First-principles data

orthorhombic Ba4In6O13(1 0 0) surface [#45]
functional: r²SCAN+rVV10
semilocal electron affinity: 4.62 eV
semilocal ionisation energy: 5.45 eV

MgGa2GeN4 [I-42m], (110) surface
functional: r2SCAN meta-GGA
remark: from the mean of two faces 0.9 eV apart
semilocal electron affinity: 3.40 eV
semilocal ionisation energy: 6.02 eV

Ca3Mn2O7 [Cmc21], (100) surface
functional: r2SCAN meta-GGA
semilocal electron affinity: 2.74 eV
semilocal ionisation energy: 4.18 eV

stannite CuZn2InSe4(1 1 0) surface
functional: r²SCAN+rVV10
semilocal electron affinity: 4.57 eV
semilocal ionisation energy: 5.30 eV